Simulation summary

compound  space group  case  theory  remark  result  experiment
lithium silver indium selenide LiAgIn2Se4  No. 82  +1% (100) biaxial strain  r2SCAN  -  CBM effective mass 0.16 m0  -
cesium potassium indium bromide CsK2InBr4  No. 139  under 4 GPa  r²SCAN-L  -  hole effective mass (harmonic mean over directions) 0.361 m0  -
cobalt silicide Co5Si6  No. 71  -  PET-OMat-S (machine-learned potential)  -  Hill-averaged shear modulus GH 50.03 GPa; VRH Young's modulus 137.7 GPa; Poisson's ratio νH in the Hill approximation 0.376; longitudinal wave velocity of the polycrystalline aggregate 6.383 km/s; S-wave velocity of the polycrystalline material 2.842 km/s; Debye temperature from elastic constants 425.6 K  -
GePt6Si2  No. 69  +1.6% biaxial strain in (001), no Poisson relaxation  rSCAN  -  density of states within about 0.2 eV of the Fermi energy 0.252 states/eV per atom  -
cesium scandium selenide CsScSe2  No. 15  -  LDA  -  hole effective mass (harmonic mean over directions) 1.343 m0  -
cadmium mercury sulfide CdHgS2  No. 26  -  B3LYP  -  calculated electronic band gap 1.53 eV  -
C4H10Br2CuN10  No. 2  under 4 GPa  r²SCAN+D3(BJ)  -  magnetic moment 0.04 μB/atom  -
Ir7Ni2 intermetallic  No. 162  at the lattice parameters of Co7Ni2  r2SCAN  -  density of states within about 0.2 eV of the Fermi energy 0.793 states/eV per atom; Hill-averaged shear modulus GH 395.2 GPa; VRH Young's modulus 1042 GPa; C11 1648 GPa; C12 733.8 GPa; C13 572.0 GPa  -
AgCuF2Pb2S2  No. 115  -  PBEsol  -  hole effective mass (harmonic mean over directions) 0.763 m0; median ħω of optical transitions 4.171 eV  -
ZrPd5Ga  P4/mmm  -  PBEsol  -  C33 246.8 GPa; C44 84.74 GPa; Poisson's ratio νH in the Hill approximation 0.316; longitudinal wave velocity of the polycrystalline aggregate 5.124 km/s; S-wave velocity of the polycrystalline material 2.659 km/s; Debye temperature from elastic constants 353.3 K  -
LuO4Sb  No. 141  at the lattice parameters of LuVO4  DD-PBE0  -  calculated direct band gap 5.126 eV  -
GeInLiS4  No. 82  -  WC  -  E_f -0.69 eV atom⁻¹  -
baddeleyite titanium dioxide  -  +3% [010] uniaxial strain, lateral dimensions fixed  PBEsol  -  CBM effective mass 1.56 m0  unstrained TiO2 (anatase, I41/amd): electron mass 1 m_e (approximate)
O8SiSn3  No. 121  at the lattice parameters of Zr3SiO8  HSE06  -  avg. NN distance rNN 1.882 Å; first-shell ⟨d⟩ at the Sn site 2.106 Å  -
magnesium cadmium tin sulfide Mg4CdSnS6  No. 10  -  r2SCAN  -  calculated direct band gap 2.339 eV  -
LiMnOSb  No. 51  -  r2SCAN  -  density of states within about 0.4 eV of the Fermi energy 0.196 states/eV per atom; maximum local spin moment 3.298 μB  -
NbV4Rh intermetallic  No. 216  uniaxial strain ε = +1.5% along [001]  PBEsol  -  density of states within about 0.2 eV of the Fermi energy 1.264 states/eV per atom; elastic strain energy 1.706 meV/atom; σ (uniaxial, tension positive) 2.672 GPa  -
barium rhodium silicide BaRhSi  No. 198  -3% biaxial strain in (110), no Poisson relaxation  r2SCAN  doubtful  elastic strain energy 23.88 meV/atom  -
Ta5Mo2 intermetallic  No. 12  -  PBEsol  without LO-TO splitting  highest optical phonon frequency at Γ 224 cm-1  -
hafnium platinum nickel silicide Hf3Pt2NiSi3  No. 44  -  vdW-DF-cx  doubtful: it includes the strain energy of another functional's geometry  E_f -0.92 eV atom⁻¹  -
BrCl3GaNa  No. 1  at the lattice parameters of AgGaCl3Br  DD-PBE0  -  calculated direct band gap 7.423 eV  -
niobium manganese gallium carbide NbMn3Ga2C2  No. 156  nonmagnetic calculation  SOGGA  -  density of states within about 0.4 eV of the Fermi energy 1.026 states/eV per atom  -
MgSe2Te2Zn3  No. 35  -  r2SCAN  -  E_f -0.81 eV atom⁻¹  -
CuNa5O2Te  No. 123  -  DD-PBE0  -  calculated electronic band gap 3.33 eV  -